Computed values

When a Cu dopant on a B site in zinc-blende BN (charge -1, 1 unpaired electron) is calculated with HSE06 (remark: rough, as its electronic state depends on the k-points; the force constants are rough), the Cu–N bond-stretching force constant (2 nearest N neighbours) is 17.7 eV/Å² and the radial force constant per pair for the 3rd to 4th shortest Cu–N distances is 16.6 eV/Å².